First-principles data

## clean (110) facet of Mo, inhibitor layer of trimethoxy(propyl)silane (bound by Si(nPr)(OMe)3 → SiC5H13O2* + CH2O* + ½ H2), 1.54 nm² surface unit cell
r2SCAN+rVV10 results
remark: this method missed its lab check on layers' densities and losses; the first product reacted further
differential reaction energy per molecule between coverages of 0 and 0.7 nm⁻²: -2.90 eV
differential reaction energy per molecule between coverages of 0.7 and 1.3 nm⁻²: -2.62 eV
differential reaction energy per molecule between coverages of 1.3 and 2 nm⁻²: -1.43 eV

## bare α-Al2O3(0001), ordered monolayer of the phosphonic acid C11H25O3P (R-PO(OH)2 → RPO3H* + H*, R = undecyl, H* on a surface anion)
rev-vdW-DF2 results
remark: not checked against measurements; a small difference, which magnifies errors; at one density or more, protons moved, so the layer isn't quite the equation's product; at one density or more, includes a rearrangement of the surface
differential reaction energy per molecule from 2.56 to 3.41 molecules/nm² (negative = favorable): -2.3 eV
differential reaction energy per molecule from 3.41 to 5.11 molecules/nm² (negative = favorable): -3.9 eV

## amorphous HfO2 with 6.7 OH per nm², inhibitor layer of butylphosphonic acid (bound by BuPO3H2 + OH* → PC4H10O3* + H2O), 1.19 nm² cell
optB88-vdW//r2SCAN+rVV10 results
remark: r2SCAN+rVV10 missed its lab check on layers' densities and losses; one patch of a glass that a learned potential made; sensitive to the site; some protons have moved
differential reaction energy per molecule between coverages of 0 and 0.8 nm⁻²: -2.03 eV
differential reaction energy per molecule between coverages of 0.8 and 1.7 nm⁻²: -2.02 eV
differential reaction energy per molecule between coverages of 1.7 and 2.5 nm⁻²: -1.92 eV
differential reaction energy per molecule between coverages of 2.5 and 3.3 nm⁻²: -1.36 eV
differential reaction energy per molecule between coverages of 3.3 and 4.2 nm⁻²: -1.08 eV

## amorphous SiO2 film surface with an areal OH density of 4.1/nm², inhibitor layer of isopropanol (bound by iPrOH → C3H7O* + H*, opening a bond of the surface), 1.45 nm² surface unit cell
r2SCAN+rVV10 results
remark: this method missed its lab check on layers' densities and losses; one more molecule would fit; one patch of a glass that a learned potential made; sensitive to the site; the slab has a lower form; this layer may not form
differential reaction energy per molecule between coverages of 0.7 and 1.4 nm⁻²: -1.21 eV
differential reaction energy per molecule between coverages of 1.4 and 2.1 nm⁻²: -0.44 eV